Simulation summary

isolated Cr atom on substrate-free 1H-WSe$_2$ single layer with a same-side Se vacancy pair on nearest-neighbour sites of the upper face, adsorption geometry, approach from the underside; r2SCAN+rVV10; Bader effective charge of Cr, positive for electron loss 0.83 e; Hirshfeld moment on Cr 4.39 Bohr magnetons; net spin moment 4 Bohr magnetons; r$_{min}$(Cr–Se) 2.48 Å; r$_{min}$(Cr–W) 3.11 Å
one Cr atom on free-standing graphene with a divacancy whose 4 rim atoms are replaced by O, where it lands; r2SCAN+rVV10; Bader effective charge of Cr, positive for electron loss 0.88 e; r$_{min}$(Cr–O) 2.13 Å
one Cr atom on free-standing monolayer 1T-HfS2 with one S vacancy in the upper face, where it lands from below; r2SCAN+rVV10; Bader effective charge of Cr, positive for electron loss 0.34 e; Hirshfeld moment on Cr 4.36 Bohr magnetons; net spin moment 4 Bohr magnetons; r$_{min}$(Cr–S) 2.53 Å; r$_{min}$(Cr–Hf) 2.91 Å